DFT-r2SCAN run on Ru in #194, free-standing (11-20) nanofilm (thickness 0.68 nm), 5 atomic layers thick, top surface covered by an ordered nitrogen overlayer at 5 atoms nm⁻² (remark: not checked against measurements; magnetic here, unlike the bulk, perhaps spuriously) finished: [E(slab + n N) − E(slab) − (n/2) E(N2)]/n without ZPE = -0.52 eV